First-principles data

Pd7Al (I4/mmm), (001) in-plane biaxial strain of -0.8% / r2SCAN / cell volume per atom 14.7 Å3/atom
MgPb3S4 (C2/m) / rSCAN (remark: doubtful: it includes the strain energy of another functional's geometry) / formation energy per atom -0.89 eV atom⁻¹
Ti3IrCo2 (P-3m1), uniaxially strained by +1% along [1-100] / MACE-MPA-0 (machine-learned potential) / cell volume per atom 14.0 Å3/atom
FeCoAl (P63/mmc) / MACE-MPA-0 (machine-learned potential) / formation energy per atom -0.22 eV atom⁻¹
SnSi6C7 (Imm2) / HSE06 / cell volume per atom 10.9 Å3/atom
C26H8Br2F14N2O4 (P-1) / rVV10 (remark: doubtful: two programs disagree under rVV10) / CBM effective mass 3.39 m₀
TiSe2 (titanium diselenide) (R3m), under an applied pressure of 0.5 GPa / PBEsol+DMFT / maximum PM-phase persistent d-shell moment 0.068 μ_B / instantaneous d-shell moment (maximum over sites) 1.474 μ_B / quasiparticle mass enhancement 1.097
CO2 (carbon dioxide) (C2/c) / DD-r2SCANH / calculated E_g^dir 12.02 eV
Rb2Sb2TeSe3 (P1) / PBEsol / formation energy per atom -0.60 eV atom⁻¹
Tl2PdSe2 (Immm) / PBEsol / D(E) averaged from about 0.2 eV below to about 0.2 eV above E_F 0.180 states/eV per atom
Mg2GeSe4 (Fd-3m), (001) in-plane biaxial strain of +1.5% / LC-ωPBE (remark: doubtful: the cell may not be fully relaxed) / cell volume per atom 22.3 Å3/atom
SiO2 (P21), +4.5% shear strain between [100] and [010] / MS0 / hole effective mass m_h* harmonically averaged over directions 2.377 m₀ / strain energy 2.719 meV/atom / shear stress σ_s 1.236 GPa